Formula & Space group & System & measured & Functional & Result \\
\hline
Cs₂Sb₂B₂O₇ & No. 164 & - & - & r²SCAN+rVV10 & volume 16.1 Å³ per atom \\
Zr₂TaCN₂ & No. 139 & - & - & PBEsol, fully quasi-harmonic & mean linear thermal expansion at 300 K in the full quasi-harmonic approximation by PBEsol 6.5 10⁻⁶/K \\
LiGe₂N₃ & No. 36 & - & - & a calculation of effective masses (r²SCAN on HSE06's structure, without spin-orbit coupling) & mean hole mass 2.28 mₑ; density-of-states mass of the electrons 0.32 mₑ; electron mass in the lightest direction 0.27 mₑ; electron mass in the heaviest direction 0.36 mₑ; electrons' distance to the next band at their edge 1.96 eV; density-of-states mass of the holes 4.23 mₑ \\
CuGeSiP₃ & No. 9 & - & - & r²SCAN+rVV10 & density 3.89 g/cm³; energy above competing phases 0 meV/atom; cohesive energy 4.15 eV/atom \\
NaCu6Se4 & R-3m & - & - & r²SCAN+rVV10, for the best-conducting or the mean polarisation & energy of the lowest plasmon for the best-conducting or the mean polarisation 1.12 eV \\
scandium aluminate (ScAlO₃) & No. 160 & temperature: 300 & - & Boltzmann equation in r²SCAN & mean lattice thermal conductivity in r2SCAN at 300 K 21.2 W/(m K) \\
lithium barium tin sulfide (Li₂BaSnS₄) & No. 121 & - & - & G0W0 from r²SCAN & calculated excess of the least direct gap over the band gap by G0W0, before the exciton 0.00 eV \\
intermetallic TiCrRh₂ & No. 225 & - & - & DFT-r2SCAN & volume 14.4 Å³ per atom \\
BaI4 & Cm & - & - & DFT-r2SCAN & formation energy -1.23 eV per atom \\
potassium tantalum sulfide (KTaS₂) & No. 194 & - & - & DFT-r2SCAN & formation energy -1.33 eV per atom \\
scandium zirconium carbide (Sc₃ZrC₃) & No. 38 & - & - & r²SCAN+rVV10 & highest plasma frequency 2.49 eV; ratio of the highest to the middle plasma frequency 1.0 \\
LuAgCd3Se5 & P3m1 & - & - & r²SCAN+rVV10 & volume 27.1 Å³ per atom \\
BaMgSi & P4/nmm & - & density 3.76 g/cm³ (anti-PbFCl type, from cell volume, X-ray) & r²SCAN+rVV10 & density 3.75 g/cm³; energy above competing phases -94 meV/atom; cohesive energy 3.44 eV/atom; states at Fermi level 0.09 per eV per atom \\
LaBeBO₄ & No. 82 & - & - & DFT-r2SCAN & volume 10.8 Å³ per atom \\
Hg2GaTe3I & P1 & - & - & r²SCAN+rVV10 & calculated band gap 1.30 eV \\
KLi6TaO6 & R-3m & - & - & DFT-r2SCAN & formation energy -2.39 eV per atom \\
Ba₃WO₅Cl₂ & No. 44 & - & - & r²SCAN, for one domain at 0 K & size of the longitudinal piezoelectric coefficient d along c 38.2 pC/N \\
LaSbSe & P4/nmm & - & - & rev-vdW-DF2 & net magnetic moment 0.00 μB per atom \\
sodium gold telluride (NaAuTe) & No. 67 & - & - & HSE06 with spin-orbit coupling & excess of the least direct gap over the band gap by HSE06 with spin-orbit coupling 0.73 eV; narrowing of HSE06's band gap by spin-orbit coupling 0.09 eV \\
alpha-zirconium nitride chloride & No. 59 & - & - & r²SCAN+rVV10 & lowest optical vibration at Γ 81 cm⁻¹; highest vibration at Γ, with the longitudinal shift 725 cm⁻¹; least principal static permittivity 4.55 \\
thallium cadmium chloride (TlCdCl₃) & No. 62 & - & - & r²SCAN+rVV10 & formation energy -1.38 eV per atom \\
NaGeNS & Pmn21 & - & - & r²SCAN+rVV10 with independent particles and HSE06's gap, at long wavelengths & long-wave birefringence by independent particles 0.184; long-wave refractive index by independent particles 2.14 \\
potassium palladium telluride (K₂PdTe₂) & No. 71 & - & - & derived from perturbation theory for the dielectric response (r²SCAN) & largest principal refractive index 3.31; mean Born charge of Pd 0.35 e \\
ordered ZnTe₀.₂₅S₀.₇₅ & No. 121 & - & - & DFT-r2SCAN & net magnetic moment 0.00 μB per atom \\